crystal  symmetry  system  theory  remark  principal ⁶⁹Ga hyperfine value (smallest in size) [MHz]  principal ⁶⁹Ga hyperfine value (middle in size) [MHz]  principal ⁶⁹Ga hyperfine value (largest in size) [MHz]
ZB GaAs  -  substitutional Os on the Ga site, charge 0, spin 1/2, about C3v symmetry, nucleus: Ga with 4 As at 2.45 Å, 7.96 Å from the atom with the most spin, mean of 3 alike  HSE06  sensitive to the k-mesh; rough, as it's sensitive to the k-mesh; the isotropic part lacks core polarization  27.6  27.8  30.4
wurtzite GaN  P63mc  Mn on Ga's site next to interstitial F, charge +1, spin 1, about Cs symmetry, nucleus: Ga with 4 N at 1.93 to 2.02 Å, 3.23 Å from the atom with the most spin  HSE06  may be spin-contaminated; the isotropic part lacks core polarization  28.6  28.7  34.7